{"compound": "triclinic MgMn5Ti(PO4)6", "space_group": "P1", "method": "r²SCAN+U", "magnitude of the Ti quadrupole coupling constant [MHz]": 10.3, "highest-frequency Ti NQR line [MHz]": 2.17}